DFT results

## C16H30Si2 [#2]
r2SCAN+rVV10 results
nearest neighbours (C–H): 1.09 Å
nearest neighbours (C–C): 1.31 Å
nearest neighbours (Si–C): 1.87 Å

## Al2FeB2 [#127]
r²SCAN results
reflectance (450 nm): 45 %
reflectance (550 nm): 40 %
reflectance (633 nm): 44 %
reflectance (650 nm): 45 %